Within DFT-r2SCAN, cleavage through a sheet of interstitial C in the (111) plane of CoSi2 in Fm-3m (fluorite-type structure, 2.05 C per nm² or 1 per 4 primitive cells of the plane, neutral cell, cut between atomic planes 1.53 Å apart, with Si outermost on both sides) (remark: not checked against measurements) is found to have a segregation energy per C atom from the bulk to the relaxed fracture surface (negative for an embrittler) of -1.08 eV, a relative change in relaxed work of separation with respect to the pure crystal of -10.6 % and a relaxed work of separation W_sep (both surfaces combined) of 3.00 J/m².